Computed values

With TASK, we obtain for an O vacancy near the interface of Al2O3 on As-terminated In0.5Ga0.5As(001) (3.0 Å into the amorphous Al2O3 from interface 2, the lower As-terminated (001) face of In0.5Ga0.5As against Al2O3, at a site bonded to 3 Al) (remark: one site in one model; shallow levels aren't counted; includes a wider rearrangement of the stack) a stable charge across the gap of In0.5Ga0.5As of 0.00 e.